Calculations on Na_Nb in Nb (space group Im-3m, #229) with optB86b-vdW on r2SCAN geometries (remark: not checked against measurements) yield a heat of solution of Na from bulk sodium of 2.97 eV.